Computed values

Calculations on the (10-10) surface of CoAl [R-3m] (3.9 Å film) with GGA-PBEsol yield a net moment of 0.45 μB per atom.
With LDA, we obtain for rhombohedral NiIBr [R3m, No. 160] a net moment of 0.64 μB per atom.
Calculations on a 2D sheet of tetragonal Fe2PBr [P4mm, No. 99] (1 layer thick) with rev-vdW-DF2 yield a net moment of 1.23 μB per atom.
Calculations on the (11-20) hexagonal Cr2SbTe surface [P-6m2, No. 187] (film 8.0 angstroms in thickness) with HSEsol yield a net moment of 1.76 μB per atom.
With LDA, we obtain for the (10-10) rhombohedral NiFe surface [R-3m, No. 166] (film 5.0 angstroms in thickness) a net moment of 1.72 μB per atom.
Calculations on a 2D sheet of tetragonal MnFeSe2 [P-4m2, No. 115] (4 layers thick) with GGA-PBE yield a net moment of 0.83 μB per atom.
With GGA-PBE, we obtain for triclinic Y4Ti3NiO12 [P-1, No. 2] (remark: not the ground state; doubtful) a net moment of 0.12 μB per atom.
With PBE+D3(BJ), we obtain for a 2D sheet of rhombohedral NiClBr [R3m, No. 160] (1 layer thick) a net moment of 0.67 μB per atom.
Calculations on monoclinic V2RuIrO8 [P2/m, No. 10] with BLYP yield a net moment of 0.09 μB per atom.
With LDA, we obtain for the (0 1 0) orthorhombic BiVN2F2 surface [Cmmm, No. 65] (film 7.5 angstroms in thickness) a net moment of 0.02 μB per atom.
With r²SCAN, we obtain for MnP-type FeP [Pnma, No. 62] (remark: not the ground state) a net moment of 0.24 μB per atom.
With mBJ, we obtain for monoclinic Ti3VO8 [Cm, No. 8] a net moment of 0.08 μB per atom.
Calculations on the (1 0 0) monoclinic Fe4Ni surface [C2/m, No. 12] (film 5.7 angstroms in thickness) with GGA-PBEsol yield a net moment of 2.33 μB per atom.
With optB88-vdW, we obtain for a 2D sheet of tetragonal Ca2FeO3Cl [P4/nmm, No. 129] (1 layer thick) a net moment of 0.60 μB per atom.
With GGA-PBEsol, we obtain for Cr2TaNbO8 [C222] a net moment of 0.50 μB per atom.
With GGA-PBE, we obtain for the (111) surface of bcc Fe [Im-3m] (9.8 Å film) a net moment of 2.38 μB per atom.
With GGA-PBE, we obtain for hexagonal Co3Ru [P63/mmc, No. 194] a net moment of 0.79 μB per atom.
With r²SCAN, we obtain for the (100) surface of BaSrCuO3 [Pmmn] (7.4 Å film) (remark: doubtful) a net moment of 0.04 μB per atom.
With PBE+D3(BJ), we obtain for a 2D sheet of rhombohedral GeCrTe3 [R-3, No. 148] (2 layers thick) a net moment of 0.60 μB per atom.
Calculations on cubic Ru2FeSn [Fm-3m, No. 225] with GGA-PBE yield a net moment of 1.03 μB per atom. Measurements on it find a saturation moment per atom of 0.825 μB (Heusler, 77 K, in a field of 7 kOe).
Calculations on orthorhombic La4CuNiO8 [Cmmm, No. 65] with WC yield a net moment of 0.05 μB per atom.
With LDA, we obtain for orthorhombic MnCo2Ni [Pmm2, No. 25] a net moment of 1.13 μB per atom.
With optB88-vdW, we obtain for the (0 0 1) marcasite FeTe2 surface [Pnnm, No. 58] (film 9.6 angstroms in thickness) a net moment of 0.27 μB per atom.
With GGA-PBE, we obtain for the (100) surface of CeCu2Ge2 [I4/mmm] (4.2 Å film) a net moment of 0.17 μB per atom.
Calculations on tetragonal Ti5CoIn2N2 [I4/mmm, No. 139] with HSE (remark: not the ground state) yield a net moment of 0.35 μB per atom.
Calculations on the (111) surface of L12 TiCo3 [Pm-3m] (8.2 Å film) with GGA-PBEsol yield a net moment of 0.74 μB per atom.
Calculations on the (1 1 1) L12 Fe3Ni surface [Pm-3m, No. 221] (film 4.0 angstroms in thickness) with GGA-PBEsol (remark: doubtful) yield a net moment of 2.23 μB per atom.
Calculations on the (0001) hexagonal Mn3Ge surface [P63/mmc, No. 194] (film 8.3 angstroms in thickness) with GGA-PBE yield a net moment of 1.50 μB per atom.
With GGA-PBE, we obtain for orthorhombic EuAg4Au [Cmmm, No. 65] a net moment of 1.19 μB per atom.
Calculations on the (1 0 0) orthorhombic Fe2CoNi surface [Imm2, No. 44] (film 6.2 angstroms in thickness) with r²SCAN yield a net moment of 2.13 μB per atom.
Calculations on orthorhombic Ti2TaVO8 [Pmm2, No. 25] with GGA-PBEsol yield a net moment of 0.13 μB per atom.
Calculations on hexagonal CsNiCl3 [P63/mmc, No. 194] with vdW-DF2 yield a net moment of 0.40 μB per atom.